## Ca8Au3Si12 (space group Amm2)
r2SCAN, harmonic results
minimum optical phonon frequency at q = 0 (r2SCAN, imaginary given as negative): 67 cm-1
largest vibrational wavenumber at the Brillouin-zone centre (r2SCAN, LO shift omitted): 480 cm-1
lowest cell-doubling phonon frequency (r2SCAN, negative if imaginary): 49 cm-1
most negative vibrational frequency with the r2SCAN meta-GGA (0 if all frequencies are real): 0 cm-1
maximum phonon frequency (r2SCAN): 487 cm-1
avg. phonon freq. (DFT, r2SCAN): 211 cm-1

## La2EuO2 (space group I4/mmm)
r2SCAN, harmonic results
minimum optical phonon frequency at q = 0 (r2SCAN, imaginary given as negative): 41 cm-1
largest vibrational wavenumber at the Brillouin-zone centre (r2SCAN, LO shift omitted): 403 cm-1
lowest cell-doubling phonon frequency (r2SCAN, negative if imaginary): 24 cm-1
maximum phonon frequency (r2SCAN): 490 cm-1

## Cs10Si4Te3 (space group R3m)
r2SCAN+rVV10, harmonic results
minimum optical phonon frequency at q = 0 (r2SCAN, imaginary given as negative): 24 cm-1
largest vibrational wavenumber at the Brillouin-zone centre (r2SCAN, LO shift omitted): 508 cm-1
lowest cell-doubling phonon frequency (r2SCAN, negative if imaginary): 17 cm-1
most negative vibrational frequency with the r2SCAN meta-GGA (0 if all frequencies are real): 0 cm-1
maximum phonon frequency (r2SCAN): 508 cm-1
avg. phonon freq. (DFT, r2SCAN): 98 cm-1

## Ni2W4O11Te2 (space group I4/mmm)
r2SCAN, harmonic results
minimum optical phonon frequency at q = 0 (r2SCAN, imaginary given as negative): 32 cm-1
largest vibrational wavenumber at the Brillouin-zone centre (r2SCAN, LO shift omitted): 909 cm-1
lowest cell-doubling phonon frequency (r2SCAN, negative if imaginary): -64 cm-1
most negative vibrational frequency with the r2SCAN meta-GGA (0 if all frequencies are real): -64 cm-1
maximum phonon frequency (r2SCAN): 1046 cm-1